Computed values

| Compound | Case | Functional | Remark | Maximum attractive force on the departing Si atom [eV/Å] | Si height change z − z0 at the peak restoring force [Å] | Zenith angle of the direction of travel as the ejected Si clears the surface [°] | Surface-parallel component of the Si kinetic energy at escape [eV] | Slab KE as Si clears the surface [eV] | Maximum displacement magnitude among slab atoms when the Si recoil has just cleared the surface [Å] |
|---|---|---|---|---|---|---|---|---|---|
| rearranged a-Si3N4 slab with NH2 and NH species | recoil ejection of Si from the surface, kick along the outward normal to the Si atom, which has 4 Si-N bonds to the surface and lies 3.29 Å below the highest atom, 1.16 nm² cell at 0 K, one trajectory after a recoil of 19.35 eV | r2SCAN molecular dynamics | a learned potential made the glass | 11.43 | 0.62 | 26 | 0.30 | 2.56 | 1.04 |
| H-terminated Si(100)-(2×1) (one H per dimer atom) | recoil ejection of Si from the surface, kick along the outward normal to the Si atom, which has 4 Si-Si bonds to the surface and lies 2.61 Å below the highest atom, 1.18 nm² cell at 0 K, one trajectory after a recoil of 12.36 eV | r2SCAN molecular dynamics | - | 5.62 | 0.72 | 58 | 0.18 | 1.24 | 1.46 |